| compound | space group | system | functional | remark | result |
|---|---|---|---|---|---|
| Mo | No. 229 | ordered Y-for-Mo substitution (1 per 16 Mo sites), charge-neutral Mo₁₅Y cell with Pm-3m symmetry, uniaxial tensile loading along [100], all other stress components relaxed to zero | RPBE | - | Cauchy stress at 1% tensile strain 3.14 GPa; Cauchy stress at 2.5% tensile strain 7.50 GPa; Cauchy stress at 5% tensile strain 13.7 GPa; Cauchy stress at 7.5% tensile strain 18.5 GPa; Cauchy stress at 10% tensile strain 21.5 GPa; Cauchy stress at 12.5% tensile strain 21.9 GPa |
| MgZn₃Se₄ | No. 215 | tungsten substituting for magnesium (WMg), ordered alloy | HSE | - | emission bandwidth at 300 K for hole capture by a center of charge +1 0.38 eV |
| α-Al2O3 | R-3c | Si on Al's site next to Zr on Al's site, charge -1, spin 1/2, about C1 symmetry, nucleus: Al with 6 O at 1.73 to 2.03 Å, 2.89 Å from the atom with the most spin | DD-PBE0 on HSE06 geometries | this charge is never the stable one | ²⁷Al quadrupolar coupling constant -10.9 MHz; net unpaired spin inside the atomic Voronoi polyhedron 0.005 electrons |
| C-type Y₂O₃ | - | silicon substituting for yttrium (SiY), Y site surrounded by 6 O atoms averaging 2.28 Å away, m_tot(q = 0) = 1 μB, m_tot(q = -1) = 0 μB, q = 0 not in its ground-state configuration | HSE06 + one-dimensional multiphonon theory | it has rearranged away from the named sites; one charge is never the lowest (negative U); the host also self-traps holes; from an extrapolated curve; other routes probably dominate; such values missed their lab check badly, and real capture can be far faster | hole-capture cross section of the -1 charge state at 300 K, direct multiphonon process 2.3e-24 cm²; hole-capture cross section of the -1 charge state at 450 K, direct multiphonon process 5e-23 cm²; hole capture coefficient Cp at 300 K by direct multiphonon capture, initial charge state -1 1.6e-17 cm³/s; Ea(σp) near 300 K, q = -1 before capture 0.16 eV |
| CsCl-type IrAl(110) / 4 atomic planes of bcc Ta(110) / CsCl-type IrAl(110) junction | - | stack listed bottom to top, 4:6:4 surface unit cells, maximum strain 3.1%, twist between close-packed rows of successive crystals 16° then 16° | RPBE | the same calculation in r2SCAN missed its lab check; an idealized interface | work of adhesion (between the lower IrAl and the Ta) 3.67 J/m² |
| Cu(dmap)2 adsorbed on Al-terminated θ-CuAl2(001) precovered with 10.9 O per nm² | - | 1.83 nm² cell, dmap: 1-dimethylamino-2-propoxide | r2SCAN+rVV10//rev-vdW-DF2 | the same calculation in rev-vdW-DF2 missed its lab check on clean surfaces; the surface itself rearranges; the layer rearranges into a higher form than its reference, and a lower one may exist; an adsorbed state may be short-lived; it may split as it lands; the layer has a lower arrangement that the search missed | adsorption energy E_ads (negative = bound) -3.88 eV |
| interstitial O in amorphous In-Ga oxide (In:Ga = 1:1) | - | mean over sites | HSE06 + transition-state theory with r2SCAN prefactors | a learned potential made the glass; not checked against measurements; it may sooner change its charge at most sites; a lower hop is often missed | log10 Γ for the lowest-barrier hop of the O–O bond onto a different pair of O, Γ in s⁻¹, q = 0, 100 °C -3.8; log10 Γ for the lowest-barrier hop of the O–O bond onto a different pair of O, Γ in s⁻¹, q = 0, 250 °C 1.0; log10 Γ for the lowest-barrier hop of the O–O bond onto a different pair of O, Γ in s⁻¹, q = 0, 400 °C 3.7 |
| monoclinic HfO2 | P21/c | W on Hf's site next to a vacancy of Hf, net spin 1 μB at charge -1 and 0 μB at charge -2 | HSE | one charge is never the lowest (negative U); such barriers missed their lab check, and real ones can be far lower | ΔEb for electron capture, q = -1 (classical, from potential energy curves along the configuration coordinate) 1.33 eV |
| gas-phase reaction TiCpCl3 → TiCpCl2 + Cl | - | - | a collision-limit estimate on PBE0-D3(BJ) | not checked against measurements | common logarithm of an upper bound on the high-pressure-limit rate constant in s⁻¹ at 200 °C -20.9; common logarithm of an upper bound on the high-pressure-limit rate constant in s⁻¹ at 300 °C -14.3; common logarithm of an upper bound on the high-pressure-limit rate constant in s⁻¹ at 400 °C -9.7 |
| wurtzite AlN | - | hafnium–oxygen defect pair (HfAl–ON), charge +1, spin 1/2, about C1 symmetry, nucleus: Hf with 3 N at 1.99 to 2.10 Å and 1 O at 2.13 Å, part of the defect and with the most spin | PBEsol on HSE06 geometries | hardly checked against measurements for such a metal; the orbital term is left out, and may be large; the isotropic part lacks core polarization | Hf-177 isotropic HFCC 181 MHz; ¹⁷⁷Hf dipolar HFC A_dip (A∥ = A_iso + 2A_dip) 23.9 MHz |
| SiO₂(101) (α-cristobalite, single SiOH: 4.9 nm⁻²) | - | N atom (bonded to 2 C and Mg; accepting an H bond from O; one of 4 alike) of intact adsorbed bis(N,N'-diisopropylacetamidinato)magnesium, adsorption density 0.61 nm⁻² | r2SCAN ΔSCF on r2SCAN+rVV10 geometries | its lab check passed, but had no case like this; at best metastable, as a reacted form is lower | N 1s core-level binding energy (CLBE, from the surface's pre-adsorption vacuum level, aligned to one measured peak) 403.07 eV |
| rock-salt MgO | - | gallium substituting for magnesium (GaMg), charge state 0, S = 1/2, approximately Oh symmetry | HSE | this charge is never the stable one | total net spin on gallium atoms 0.38 electrons; total net spin on magnesium atoms 0.10 electrons; total net spin on oxygen atoms 0.52 electrons |
| LiF | Fm-3m | in tension along [100], other stresses relaxed | RPBE | past the first instability in r2SCAN | Cauchy stress at 14.4% tensile strain 3.38 GPa; Cauchy stress at 15% tensile strain 3.38 GPa; Cauchy stress at 17.5% tensile strain 3.34 GPa; Cauchy stress at 20% tensile strain 3.21 GPa |
| β-Si₃N₄(0001) with 6.0 NH₂/nm² and 6.0 NH/nm² | - | band of the skeletal bend at Si bonded to C, N and two O (mixed with the Si-C stretch of C bonded to two C and Si; the highest in wavenumber of 3 such; one mode per cell) at the reacting site after the step N-H* + SiPh(OMe)3 → N-SiPh(OMe)2* + MeOH, A_cell = 1.5 nm² | rev-vdW-DF2 | such values missed their lab check in r2SCAN+rVV10; the product may have lower forms | harmonic vibrational frequency 720 cm^-1 |
| OsAl | Pm-3m | free-standing 0.81 nm diameter [111] nanowire, 20 atoms per repeat, as Al10Os10 | PBEsol on rescaled r2SCAN geometries | not checked against measurements; partly reconstructed from the ideal cut | energy ΔE above the bulk crystalline phase (T = 0 K) 1.179 eV per atom; excess energy per unit nominal surface area at 0 K 2.85 J/m2 |
| amorphous In-Ga-O with In:Ga = 1:5 | - | O atom (bonded to 1 In and 2 Ga; 2.89 Å from the defect) at an O vacancy (charge 0; the missing O was bonded to 3 Ga; nearest metals Ga at 1.4 Å, Ga at 1.6 Å, Ga at 2.8 Å, Ga at 3.2 Å and Ga at 3.4 Å) | HSE06 on r2SCAN geometries | such values missed their lab check; a learned potential made the glass; the sign means little, as η is near 1 | oxygen-17 quadrupolar coupling C_Q 4.88 MHz |
| IrCl₃* → IrCl₂* + Cl* on Ir(111) precovered with 7.8 Si/nm² | - | lateral cell area: 1.03 nm² | optB88-vdW//rev-vdW-DF2 | the same calculation in rev-vdW-DF2 missed its lab check on clean surfaces' barriers; the surface itself rearranges | transition-state level on the energy profile, with the gas-phase reactant as zero -4.87 eV |
| BP on MoSSe (Se-Mo-S from the bottom) in AbA Ba stacking | - | site letters run upward, cations lowercase and anions uppercase, layers constrained to equal in-plane lattice constants | rev-vdW-DF2 with spin-orbit coupling | not checked against measurements | VBM at K relative to the vacuum level above -5.338 eV; proportion of the valence-band-edge state localised in layer 1 from the bottom 2 %; proportion of the valence-band-edge state localised in layer 2 from the bottom 98 %; energy of the conduction band bottom at K with the top-side vacuum level set to zero -4.414 eV; projected weight of the lowest-energy conduction band state on layer 1 from the bottom 86 %; projected weight of the lowest-energy conduction band state on layer 2 from the bottom 14 % |
| vitreous GeSe₂ | - | one HCl molecule, at one cell's bottleneck, in a ring of 10 Ge and 10 Se atoms, centred 2.49 Å from the nearest atom of the undisturbed glass, closest contact H to Se 2.03 Å | PBE0-D3(BJ) on r2SCAN+rVV10 geometries | not checked against measurements; a learned potential made the glass | permeation barrier (highest point on the lowest-barrier path through the glass, relative to the free gas) 0.22 eV; migration energy Em (deepest site to the peak of the lowest-barrier path across the glass) 0.74 eV |
| otherwise adsorbate-free Ge(111)-2×2 with adatoms | - | reaction H* + H* → H2(g) (recombinative desorption) at an adatom and the nearest rest atom (Ge-H and Sn-H), lateral cell area of 1.66 nm² | transition-state theory on rev-vdW-DF2//r2SCAN+rVV10 | r2SCAN+rVV10 missed its lab check on barriers | log₁₀ of the first-order rate constant for barrier crossing at 300 °C, in s⁻¹ 5.4; log₁₀ of the first-order rate constant for barrier crossing at 400 °C, in s⁻¹ 6.5; log₁₀ of the first-order rate constant for barrier crossing at 500 °C, in s⁻¹ 7.3 |
| amorphous multicomponent oxide with In, Ga and Zn cations in a mole ratio of 3:1:1 | - | O atom (bonded to 1 In and 2 Ga; 3.96 Å from the defect) at an O vacancy (charge 0; the missing O was bonded to 2 In and 1 Ga; nearest metals In at 1.6 Å, Ga at 1.7 Å, In at 2.2 Å, In at 3.1 Å and Zn at 3.5 Å) | r²SCAN | such values missed their lab check; a learned potential made the glass | oxygen-17 quadrupolar coupling C_Q 3.46 MHz; quadrupolar asymmetry 0.52 |
| TaSi₂ | No. 180 | free-standing (10-11) nanofilm (thickness 0.43 nm), 11 atomic layers, symmetric Si termination, as-cut d12 = 0.67 Å to the subsurface Si layer, T = 300 K, I ∥ [1-210] | PBEsol on rescaled r2SCAN geometries | not checked against measurements; functionals differ widely on its moments | ballistic Landauer conductance per width 2.52 G₀/nm; ballistic conductance normalised to cross-sectional area 0.457 ×10¹⁵ S/m²; ballistic conductance per area normalized to the bulk value 1.22; electrical conductivity normalized to the bulk value for the same constant relaxation time 0.654; majority-spin ballistic conductance fraction G_maj/(G_maj + G_min) 48 % |
| isolated (11-20)-oriented La₂O₃ film with 8 cation layers, taken from the hexagonal P-3m1 structure | - | orientation given for a 3.9 × 3.9 × 6.1 Å bulk cell, each surface carrying 4 adsorbed H₂O per 41 Å² | r2SCAN+rVV10 | not checked against measurements; some molecules are loosely bound and turn easily; sensitive to the arrangement of H | cation sublattice layer spacing L7–L8 (L1 at the face with the higher vacuum level E_vac) 2.038 Å |
| product complex of the vapor-phase ligand redistribution Ti(CH₃)Br₃ + Al(CH₃)₃ → Ti(CH₃)₂Br₂ + Al(CH₃)₂Br | - | singlet spin state | ωB97X-D3(BJ) | - | entropy difference ΔS vs. free reactants (298 K, 1 bar) -162.3 J/(mol K); length of the additional Br-Al bond between the two reactants 2.44 Å; MBO of the extra Br–Al bond between the two reactants 0.59; net Hirshfeld charge on the first reactant moiety 0.03 e |
| Lu-doped antipolar orthorhombic Pbca ZrO₂ with 6.25% Lu on the cation sites and 1.56% charge-compensating O vacancies on the O sites | - | coherent with the (001) plane of the polar phase at 0% biaxial strain, in its own most stable orientation, one SQS supercell (Zr₃₀Lu₂O₆₃) | r2SCAN+rVV10 | not checked against measurements | smallest pseudocubic lattice constant 5.052 Å; middle pseudocubic lattice parameter 5.071 Å; long-axis lattice parameter of the pseudocubic cell 5.274 Å |
| clean Si(111)-2×2 with adatoms | - | reaction Si3H8(g) → SiH(SiH3)2* + H* (dissociative adsorption; SiH(SiH3)2 goes to the Si adatom and H to the Si rest atom) at an adatom and the nearest rest atom (bare Si and bare Si), 1.54 nm² cell | transition-state theory on rev-vdW-DF2//r2SCAN+rVV10 | r2SCAN+rVV10 missed its lab check on barriers | common logarithm of the rate coefficient in s⁻¹ for reaction from the adsorbed state at T = 800 °C 9.5; common logarithm of the rate coefficient in s⁻¹ for reaction from the adsorbed state at T = 1000 °C 9.9 |
| amorphous In-Ga-O with In:Ga = 3:1 | - | pristine structure | LAK ΔSCF on r2SCAN geometries | such values missed their lab check; a learned potential made the glass | sample-minus-crystalline In₂O₃ shift in the mean O 1s − In 3d binding-energy difference, max over 8 quenched samples 0.01 eV; sample-to-sample variation (1σ) of the shift in the average O 1s minus In 3d binding-energy separation for 8 quenched samples 0.03 eV |
| gaseous InCl(NH2)2 | - | name: diamidochloroindium | binary-encounter-Bethe (BEB) theory on G0W0 levels//ωB97X-D3(BJ) | this method missed its lab check | peak total electron-impact ionisation cross-section 13.3 Å² |
| bare Ta(110) | - | Mo atom (in F4Mo; bonded to 4 F, and to 2 Ta of the surface) of reacted MoF6 (split into F4Mo (on Ta) and 2 × F (on Ta)), coverage 0.81 per nm² | RPBE ΔSCF on r2SCAN+rVV10 geometries | its lab check passed, but had no case like this; its calibration, in a metal, may not carry over; other products may be lower; less sure for a transition metal in a compound | Mo 3d5/2 binding energy (referenced to the Fermi level, calibrated to one measured line) 228.20 eV |
| amorphous InGaZnO₄ slab bearing 6.9 OH per square nanometer of surface | - | band of the Al-O stretch of O bonded to Al, Ga and Zn (mixed with the skeletal bend at Ga bonded to five O; one mode per cell) at the reacting site before the step O-AlMe(OiPr)* + H2O → O-Al(OH)(OiPr)* + CH4 (earlier: AlMe2(OiPr) monomer binds at O-H and loses Me as CH4), A_cell = 1.2 nm² | GGA-PBEsol | one small patch, and a learned potential made the glass | average bond length for the stretching mode 1.774 Å |
| wurtzite AlN(0001) sandwiched between short-circuited Ru(0001) electrodes | - | 8 cation planes thick, hcp Ru strained to fit the film, abrupt single-domain model, with 2/3 N added for each outermost cation at its top interface, polarized away from the top interface | PBEsol with a finer k-mesh on r2SCAN+rVV10 geometries | the same calculation in HSE06 missed its lab check | electron Schottky barrier height with polarization pointing away from the interface 1.38 eV; electron injection barrier at the electrode to which the polarization points 2.63 eV; depth of the valence-band maximum below the electrode Fermi level (P away from the interface) 2.87 eV; p-type SBH (polarization into the interface) 1.61 eV |
| 4H-SiC | - | molybdenum substituting for silicon (MoSi), 4H polytype, charge 0, spin 1, on the quasi-cubic site of Si, about C3v symmetry, nucleus: C with 3 Si at 1.86 to 1.87 Å and 1 Mo at 2.02 Å, 2.02 Å from the atom with the most spin, mean of 3 alike | HSE | - | smallest-magnitude principal value of the ¹³C hyperfine tensor -11.2 MHz; intermediate-magnitude principal value of the ¹³C hyperfine tensor -12.7 MHz; principal ¹³C hyperfine coupling constant of largest magnitude -13.5 MHz; core spin-polarisation contribution to the ¹³C Fermi contact term 1.08 MHz |